{"formula": "Ni3Be2", "sg": "I4/mmm", "xc": "DFT-r2SCAN", "elastic shear modulus [GPa]": 114, "elastic modulus [GPa]": 288}
{"formula": "Sn₃O₄", "sg": "P2₁/c", "xc": "DFT-r2SCAN", "incompressibility [GPa]": 35}
{"formula": "Nb₃Ru₂O₁₀", "sg": "Pna2₁", "case": "neutral O-site vacancy (VO)", "xc": "DFT-r2SCAN", "vacancy-induced Δμ_tot [Bohr magnetons]": 0.00}
{"formula": "TaN₂H", "sg": "R3m", "xc": "r²SCAN+rVV10", "average volume per atom [Å^3/atom]": 11}
{"formula": "Os₃Nd₂SrSi₉", "sg": "Fmm2", "xc": "DFT-r2SCAN", "ρ [g/cm^3]": 7.34, "E_hull (compound itself excluded from the hull) [meV atom⁻¹]": 52, "N(EF) [per eV per atom]": 0.36}
{"formula": "SrLaO2(O2)", "sg": "Cm", "xc": "DFT-r2SCAN", "ρ [g/cm^3]": 4.85, "E_hull (compound itself excluded from the hull) [meV atom⁻¹]": 90, "energy of cohesion [eV atom⁻¹]": 5.38}
{"formula": "ThYSi₂", "sg": "P2₁/m", "case": "(0 0 1) facet", "xc": "DFT-r2SCAN", "E_surf [J m-2]": 1.1}
{"formula": "ThNH", "sg": "P4/nmm", "case": "neutral N vacancy, N-rich", "xc": "DFT-r2SCAN", "defect formation energy [eV]": 3.9}
{"formula": "HoP₅", "sg": "P2₁/m", "xc": "DFT-r2SCAN", "ρ [g/cm^3]": 4.39}
{"formula": "SnSrF₆", "sg": "R3̄", "xc": "rev-vdW-DF2", "net magnetization [Bohr magnetons per atom]": 0.0}
{"formula": "Zr₃₁PbO₆₄", "sg": "P4̄2m", "xc": "G0W0 with the Bethe-Salpeter equation (from r²SCAN)", "calculated optical band gap (G0W0-BSE) [eV]": 3.91, "calculated electron–hole binding energy counted in the optical gap E_opt [eV]": 0.59}
{"formula": "ZrGeAs", "sg": "P4/nmm", "case": "(0 0 1) facet", "xc": "RPBE", "RPBE adsorption energy of H [eV]": -0.19}
{"formula": "InGaO2", "sg": "R32", "xc": "DFT-r2SCAN", "average volume per atom [Å^3/atom]": 15}
{"formula": "ScRbTe₂", "sg": "R3̄m", "xc": "the study of doping limits (r²SCAN+rVV10, against HSE06's band edges)", "Fermi-level limit for hole doping, measured upward from the top of the valence band [eV]": -0.83, "E_CBM − E_pin for n-type doping [eV]": -0.63}
{"formula": "Al₃NbZrSc", "sg": "R3m", "xc": "DFT-r2SCAN", "elastic shear modulus [GPa]": 73, "elastic modulus [GPa]": 180}
{"formula": "SrThBi2", "sg": "R-3m", "xc": "r²SCAN+rVV10", "elastic shear modulus [GPa]": 29, "elastic modulus [GPa]": 72}
{"formula": "Ca₅Si₃", "sg": "I4/mcm", "case": "(1 1 2) facet, alternate slab termination", "xc": "DFT-r2SCAN", "E_surf [J m-2]": 0.8}
{"formula": "In₂Tl₂PtPd₃CaBa", "sg": "Pm", "xc": "DFT-PBEsol", "ρ [g/cm^3]": 9.37, "E_hull (compound itself excluded from the hull) [meV atom⁻¹]": 93, "N(EF) [per eV per atom]": 0.52}
{"formula": "Hf₃NiS₆", "sg": "R3", "xc": "HSE06 with spin-orbit coupling", "calculated E_gap [eV]": 1.2}
{"formula": "gamma-InSe", "expt.": "density 5.53 g/cm³ (rhombohedral)", "xc": "r²SCAN+rVV10", "ρ [g/cm^3]": 5.47, "E_hull (compound itself excluded from the hull) [meV atom⁻¹]": -42, "energy of cohesion [eV atom⁻¹]": 3.33}
{"formula": "GeO₅S", "sg": "C2/c", "xc": "DFT-r2SCAN", "enthalpy of formation [eV atom⁻¹]": -1.4}
{"formula": "Mn₆Sr₅NaO₁₈", "sg": "P6₃/mcm", "case": "(101̄1) facet", "xc": "DFT-r2SCAN", "E_surf [J m-2]": 1.2}
{"formula": "CoS", "sg": "R3m", "xc": "DFT-r2SCAN", "net magnetization [Bohr magnetons per atom]": 0.0}
{"formula": "Hf₃S", "sg": "Cmcm", "case": "He in an interstitial position (Heᵢ)", "xc": "DFT-r2SCAN", "He-induced change in net cell magnetic moment (one atom added) [Bohr magnetons]": 0.00}